First-principles data

With r2SCAN, we obtain for GdRhTe (F-43m) a mean Gd Bader volume of 17.8 Å3, a mean Rh Bader volume of 21.5 Å3 and a mean Te Bader volume of 30.7 Å3. Calculations on TlSrPS4 (Pnma) with r2SCAN+rVV10 yield a mean Tl Bader volume of 30.4 Å3, a mean Sr Bader volume of 18.7 Å3, a mean P Bader volume of 9.9 Å3 and a mean S Bader volume of 29.5 Å3. Calculations on Ho2GeI2 (R-3m, no. 166) with r2SCAN+rVV10 yield a mean Ho Bader volume of 17.2 Å3, a mean Ge Bader volume of 33.5 Å3 and a mean I Bader volume of 45.3 Å3. Calculations on GaPt3Si2 (P21/m, no. 11) with r2SCAN yield a mean Pt Bader volume of 20.0 Å3, a mean Ga Bader volume of 12.0 Å3 and a mean Si Bader volume of 10.0 Å3. Calculations on PbPt5Si (P4/mmm, no. 123) with r2SCAN yield a mean Pt Bader volume of 18.4 Å3, a mean Pb Bader volume of 16.1 Å3 and a mean Si Bader volume of 7.2 Å3. With r2SCAN+rVV10, we obtain for C12H13N3S (P-1, no. 2) a mean C Bader volume of 10.6 Å3, a mean H Bader volume of 6.2 Å3, a mean N Bader volume of 12.9 Å3 and a mean S Bader volume of 26.2 Å3. With r2SCAN, we obtain for K2LiPaO4 (P2/m) a mean K Bader volume of 18.1 Å3, a mean Li Bader volume of 3.7 Å3, a mean Pa Bader volume of 16.3 Å3 and a mean O Bader volume of 16.7 Å3. Calculations on Ba2CsBr5 (P21/c, no. 14) with r2SCAN+rVV10 yield a mean Cs Bader volume of 38.3 Å3, a mean Ba Bader volume of 27.2 Å3 and a mean Br Bader volume of 40.1 Å3. With r2SCAN+rVV10, we obtain for BiCaSr2N (P4/mmm, no. 123) a mean Sr Bader volume of 19.8 Å3, a mean Ca Bader volume of 15.5 Å3, a mean Bi Bader volume of 56.2 Å3 and a mean N Bader volume of 21.1 Å3. With r2SCAN+rVV10, we obtain for Mo3TlTe3 (P63/m, no. 176) a mean Tl Bader volume of 29.7 Å3, a mean Mo Bader volume of 15.3 Å3 and a mean Te Bader volume of 35.0 Å3. Calculations on Pd4Bi3 (I4/mmm) with r2SCAN yield a mean Pd Bader volume of 18.7 Å3 and a mean Bi Bader volume of 22.1 Å3. With r2SCAN+rVV10, we obtain for C3H7Br2NO2Pb (P21/c) a mean N Bader volume of 12.6 Å3, a mean H Bader volume of 4.7 Å3, a mean Pb Bader volume of 23.5 Å3, a mean C Bader volume of 7.3 Å3, a mean O Bader volume of 15.7 Å3 and a mean Br Bader volume of 38.4 Å3.